Calculated properties

a single Sb adatom on TiN(111), with a full layer of F in the places of the next N, unreacted with the surface by RPBE (remark: the same calculation in r2SCAN+rVV10 missed its lab check; rests on an intact structure that is metastable against reacting with the surface; an idealized termination) → energy released on adsorbing a free atom from vacuum (positive if exothermic) 0.01 eV
single Ag adatom on hydroxylated monoclinic HfO2(-111), with 2.3 terminal OH and 2.3 bridging OH per nm², unreacted with the surface by rev-vdW-DF2 (remark: the same calculation in r2SCAN+rVV10 missed its lab check) → energy released on adsorbing a free atom from vacuum (positive if exothermic) 0.62 eV
single In adatom on α-cristobalite SiO2(101) with 2.4 OSiMe3 and 2.4 OH per nm², unreacted with the surface by r²SCAN+rVV10 (remark: this method missed its lab check; an atom lies within the surface) → energy released on adsorbing a free atom from vacuum (positive if exothermic) 0.67 eV
single Zn adatom on β-Si3N4(10-10) with 4.5 NH2 and 4.5 NH per nm², unreacted with the surface by rev-vdW-DF2 (remark: the same calculation in r2SCAN+rVV10 missed its lab check) → energy released on adsorbing a free atom from vacuum (positive if exothermic) 0.20 eV
a single In adatom on monolayer 1T-HfS2, unreacted with the surface by HSE06+D3(BJ)//r²SCAN+rVV10 (remark: the same calculation in r2SCAN+rVV10 missed its lab check; the program warned about an electronic state) → energy released on adsorbing a free atom from vacuum (positive if exothermic) 2.28 eV